DFT results

With GAM, we obtain for the point defect Br_Se (next to 2 Cu and 2 Rh) in Cu2RhSe4 in P2/m, no. 10 (1 of 16 replaced) an energy of substitution of -0.59 eV.
Calculations on the point defect Zn_Pt (site 1 of 5) in Pt12AuSb3 in P4/mmm, no. 123 (1 of 24 replaced) with DFT (r2SCAN) yield an energy of substitution of -1.01 eV.
With DFT (r2SCAN), we obtain for the point defect Cd_Ag in La2AgBi in P4/mmm, no. 123 (1 of 8 replaced) an energy of substitution of -0.21 eV.
Calculations on the point defect Mg_Sc in Sc3RhGa3Si2 in P31m, no. 157 (1 of 9 replaced) with DFT (r2SCAN) yield an energy of substitution of 1.49 eV.